First-principles data

MoWSeTe₃ in P3m1, no. 156, iron atom occupying a molybdenum lattice site (site 1 of 2), sublattice concentration 1/6; HSE (remark: doubtful: the moment doesn't fit the electron count, so bands are partly filled on this k-mesh); calculated gap between filled and empty levels 0.000 eV; net spin moment of the cell 3 μB; largest spin moment on one atom 3.227 μB
La2YLuO6 in P21/c, Hf substituting for Lu, 1 in 4; HSE; calculated gap between filled and empty levels 0.000 eV
zincblende mercury selenide in F-43m, no. 216; vdW-DF-C09; calculated gap between filled and empty levels 0.000 eV
In₅Rb₆GeAs₆ in P1, no. 1, dopants on mutually distant sites; GGA-PBEsol; calculated gap between filled and empty levels 0.000 eV
CuLi₅O₄ in C2/m, no. 12, neutral lithium-site vacancy (site 2 of 3), 40-atom simulation cell; HSE (remark: doubtful: the k-points may have missed a band edge, or a crossing of bands); calculated gap between filled and empty levels 0.135 eV
GaIn₅Sb₆ in P2, no. 3, neutral antimony-site vacancy (next to 4 In), 24-atom simulation cell; HSE; calculated gap between filled and empty levels 0.000 eV
Ge₂VF₈ in C2/m, no. 12, neutral fluorine-site vacancy (next to 1 Ge and 1 V), 33-atom simulation cell; DD-RSH-CAM; calculated gap between filled and empty levels 3.094 eV; net spin moment of the cell 4 μB; largest spin moment on one atom 1.619 μB
chalcopyrite TlCuS₂ in I-42d, no. 122, neutral antisite thallium on the sulfur sublattice, 32-atom simulation cell; optB86b-vdW; calculated gap between filled and empty levels 0.000 eV